When an O atom (bonded to 3 In; 3.49 Å from the defect) at interstitial H (charge -1; as H on metal; nearest metals Ga at 1.7 Å, Zn at 1.8 Å, Zn at 2.6 Å, In at 3.0 Å and Ga at 3.1 Å) in amorphous InGaZnO4 (cooled at 270 K/ps) is calculated with r²SCAN (remark: such values missed their lab check; a learned potential made the glass; usually not the lowest form at this charge), the oxygen-17 quadrupolar coupling C_Q is 4.33 MHz and the EFG asymmetry parameter η is 0.74.
We ran r²SCAN on an O atom (bonded to 2 In and 1 Ga; 3.06 Å from the defect) at an O vacancy holding two H (charge 0; as two H on metals; the missing O was bonded to 4 In; nearest metals In at 1.9 Å, In at 2.2 Å, In at 2.4 Å, In at 2.4 Å and Ga at 3.4 Å) in In-Ga-Zn oxide (amorphous, 3:1:2 metal atomic ratio) (remark: such values missed their lab check; a learned potential made the glass) and found that its oxygen-17 quadrupolar coupling C_Q is 3.97 MHz and its EFG asymmetry parameter η is 0.67.
When an O atom (bonded to 1 In and 2 Ga at 1.82 to 2.15 Å) in amorphous In-Ga-Zn oxide (In:Ga:Zn = 1:3:2) (defect-free, quenched sample 5) is calculated with HSE06 on r²SCAN geometries (remark: such values missed their lab check; a learned potential made the glass), the oxygen-17 quadrupolar coupling C_Q is 5.71 MHz.
We ran HSE06 on r²SCAN geometries on an O atom (bonded to 2 Ga and 1 Zn; to 1 In, 2 Ga and 1 Zn without the defect; 3.84 Å from the defect) at an O vacancy (charge +2; the missing O was bonded to 2 In, 1 Ga and 1 Zn; nearest metals Zn at 2.0 Å, In at 2.3 Å, In at 2.4 Å, Ga at 2.5 Å and Ga at 2.7 Å) in In-Ga-Zn oxide (amorphous, 4:2:3 metal atomic ratio) (remark: such values missed their lab check; a learned potential made the glass; the sign means little, as η is near 1) and found that its oxygen-17 quadrupolar coupling C_Q is 3.46 MHz.
When an O atom (bonded to 3 In and 1 Ga; 2.73 Å from the defect) at an O vacancy (charge 0; the missing O was bonded to 2 In and 2 Ga; nearest metals Ga at 1.8 Å, In at 1.9 Å, Ga at 2.2 Å, In at 2.7 Å and Ga at 3.3 Å) in amorphous In-Ga-O with In:Ga = 3:1 is calculated with r²SCAN (remark: such values missed their lab check; a learned potential made the glass; it may ionize in a larger cell), the oxygen-17 quadrupolar coupling C_Q is -1.98 MHz and the EFG asymmetry parameter η is 0.76.
When an O atom (bonded to 4 Zn; 2.78 Å from the defect) at interstitial H (charge -1; as H on metal; nearest metals Zn at 1.7 Å, Zn at 1.7 Å, Zn at 2.8 Å, Ga at 2.8 Å and Zn at 3.1 Å) in amorphous Ga-Zn-O with Ga:Zn = 1:2 is calculated with HSE06 on r²SCAN geometries (remark: such values missed their lab check; a learned potential made the glass; usually not the lowest form at this charge), the oxygen-17 quadrupolar coupling C_Q is 2.98 MHz.
When an O atom (bonded to 3 Ga; 2.60 Å from the defect) at an O vacancy holding one H (charge -1; as H on metal; the missing O was bonded to 3 Ga; nearest metals Ga at 1.9 Å, Ga at 2.0 Å, Ga at 2.6 Å, Ga at 3.2 Å and Ga at 3.4 Å) in amorphous In-Ga-O with In:Ga = 1:5 is calculated with LAK on r²SCAN geometries (remark: such values missed their lab check; a learned potential made the glass; metals trap two of the electrons, and in HSE06 such forms are almost never as stable as charge +1), the oxygen-17 quadrupolar coupling C_Q is 4.67 MHz.
We ran HSE06 on r²SCAN geometries on an O atom (bonded to 1 In, 1 Ga and 1 Zn; 3.50 Å from the defect) at interstitial H (charge -1; as a hydroxyl; nearest metals Zn at 2.5 Å, Zn at 2.5 Å, Zn at 2.5 Å, Ga at 3.2 Å and Ga at 3.2 Å) in amorphous In-Ga-Zn oxide (In:Ga:Zn = 1:2:1) (remark: such values missed their lab check; a learned potential made the glass; metals trap two of the electrons, and in HSE06 such forms are almost never as stable as charge +1; includes a lasting rearrangement of the glass) and found that its oxygen-17 quadrupolar coupling C_Q is 5.09 MHz.